DFT-HSE06 predicts that Cl on O's site next to Ta on Zr's site in monoclinic ZrO2 (P21/c) (charge -1, spin 1/2, on the O site with 3 Zr at a mean 2.09 Å, about C1 symmetry, nucleus: Zr with 7 O at 2.07 to 2.30 Å, 3.39 Å from the atom with the most spin) (remark: hardly checked against measurements for such a metal; this charge is never the stable one; the isotropic part is numerically unsure by about 3 MHz; the isotropic part lacks core polarization) has a ⁹¹Zr Fermi contact term A_iso of -6.89 MHz.
PBEsol on HSE06 geometries predicts that Mg on Hf's site next to Ti on Hf's site in HfZrO4 (Pc) (polar orthorhombic phase, Hf and Zr in alternate (001) planes, charge -1, spin 1/2, about C1 symmetry, nucleus: Zr with 7 O at 2.03 to 2.29 Å, 2.29 Å from the atom with the most spin) (remark: this charge is never the stable one; the isotropic part is numerically unsure by about 3 MHz; the isotropic part lacks core polarization) has a ⁹¹Zr Fermi contact term A_iso of 7.61 MHz.
DD-PBE0 on HSE06 geometries predicts that La on Al's site next to Zr on Al's site in alpha-Al2O3 (R-3c) (charge 0, spin 1/2, about C3 symmetry, nucleus: Zr with 6 O at 2.08 to 2.13 Å, part of the defect and with the most spin) (remark: hardly checked against measurements for such a metal; much of the isotropic part may be the PAW potential's error; the isotropic part is numerically unsure by about 3 MHz; the orbital term is left out, and may be large; the isotropic part lacks core polarization) has a ⁹¹Zr Fermi contact term A_iso of 102 MHz.
PBEsol on HSE06 geometries predicts that Ga on Al's site next to Zr on Al's site in wurtzite AlN (P63mc) (charge 0, spin 1/2, about Cs symmetry, nucleus: Zr with 5 N at 2.06 to 2.72 Å, part of the defect and with the most spin) (remark: hardly checked against measurements for such a metal; much of the isotropic part may be the PAW potential's error; the isotropic part is numerically unsure by about 3 MHz; the orbital term is left out, and may be large; the isotropic part lacks core polarization) has a ⁹¹Zr Fermi contact term A_iso of 58.7 MHz.
DD-PBE0 on HSE06 geometries predicts that N_O-N_O in ZrSiO₄ (I4₁/amd, No. 141) (charge +1, spin 1/2, about C1 symmetry, nucleus: Zr with 6 O at 2.06 to 2.42 Å and 2 N at 2.16 to 2.25 Å, 2.16 Å from the atom with the most spin) (remark: a lower, rearranged state exists; the isotropic part is numerically unsure by about 3 MHz; the isotropic part lacks core polarization) has a ⁹¹Zr Fermi contact term A_iso of 8.68 MHz.
DD-PBE0 on HSE06 geometries predicts that Zr_Hf-La_Hf in monoclinic HfO₂ (P2₁/c, No. 14) (charge +2, spin 3/2, about C1 symmetry, nucleus: Zr with 7 O at 2.05 to 2.19 Å, part of the defect, 7.86 Å from the atom with the most spin) (remark: the isotropic part is numerically unsure by about 3 MHz; the isotropic part lacks core polarization) has a ⁹¹Zr Fermi contact term A_iso of 4.27 MHz.
PBEsol on HSE06 geometries gives Zr_Si-Ge_Si in quartz (SiO₂) (P3₂21, No. 154) (charge -1, spin 1/2, about C1 symmetry, nucleus: Zr with 5 O at 1.92 to 2.57 Å, part of the defect, 3.15 Å from the atom with the most spin) (remark: a lower, rearranged state exists; the isotropic part is numerically unsure by about 3 MHz; the isotropic part lacks core polarization) a ⁹¹Zr Fermi contact term A_iso of -5.39 MHz.
DD-PBE0 on HSE06 geometries gives N on O's site next to Zr on La's site in hexagonal La2O3 (P-3m1) (charge +1, spin 1/2, on the O site with 6 La at a mean 2.73 Å, about C1 symmetry, nucleus: Zr with 5 O at 2.05 to 2.22 Å and 1 N at 2.34 Å, part of the defect, 2.34 Å from the atom with the most spin) (remark: this charge is never the stable one; the isotropic part is numerically unsure by about 3 MHz; the isotropic part lacks core polarization) a ⁹¹Zr Fermi contact term A_iso of 8.42 MHz.